Calculated properties

According to r²SCAN+DMFT on the frontier bands at 600 K, paramagnetic, perovskite VSrO3 has a band gap in the paramagnetic state (frontier-band DMFT) of 0.0 eV and a persistent local magnetic moment along one axis in the paramagnetic state (frontier-band DMFT) of 0.3 μB.